| compound | symmetry | system | theory | average outward displacement of the defect's nearest neighbors [Å] | largest displacement of a host atom [Å] |
|---|---|---|---|---|---|
| AlGa2InAs4 | Pm | neutral antisite In on the Ga sublattice (site 1 of 2), 32-atom supercell | DFT-r2SCAN | 0.133 | 0.143 |